According to hybrid DFT (HSE06), ordered Cd₀.₅Hg₀.₅S (Pmc2₁, orthorhombic) has a calculated E_gap of 1.3 eV. At the optB88-vdW level, TaAu₂ (I4/mmm, tetragonal) shows a lowest zone-center optical phonon frequency (negative if imaginary) of 109.3 1/cm. At the DFT-PBEsol level, Cd₅MgS₄Se₂ (Pmm2, orthorhombic) (remark: doubtful) shows a static dielectric constant of 10. At the BLYP level, NiAs-type BaO (P63/mmc) (started as P63/mmc) shows an energy difference ΔE vs. the rock salt (B1) structure of 47.76 meV/atom. At the DFT (r2SCAN) level, NbWSiC₃ (P3m1, trigonal) shows a DOS near E_F (about ±0.2 eV) of 0.402 states/eV per atom. At the TASK level, YHAt2 (P63/mmc) shows a directionally averaged hole effective mass (harmonic mean) of 0.878 mₑ. According to DFT (r2SCAN), Cd2Zn3S4Se (Imm2) has a lattice parameter a of 3.954 Å, a lattice parameter b of 3.972 Å, a cell length c of 28.49 Å, a volumetric mass density of 4.664 g cm⁻³ and a mean nearest-neighbour (NN) spacing of 2.400 Å. At the PET-OMAD-S (machine-learned potential) level, Mg2HgZnTe4 (Pmm2) shows a V/N of 32 Å³ per atom. At the DFT (LDA) level, VNi₆Bi (P4/mmm, tetragonal) (-1% biaxial strain in the (001) plane) shows a V/N of 12 Å³ per atom. At the rVV10 level, Mg2Sc2S2Se3 (P-3m1) (on the lattice of Mg2Ga2S2Se3) shows a lowest zone-center optical phonon frequency (negative if imaginary) of -34.30 1/cm. At the DFT (r2SCAN) level, TlInSeBr₆ (I4̄, tetragonal) shows a ΔH_f of -0.6 eV atom⁻¹. At the HSE06+D3(BJ) level, TaWS₂Se₂ (P3m1, trigonal) shows a V/N of 19 Å³ per atom.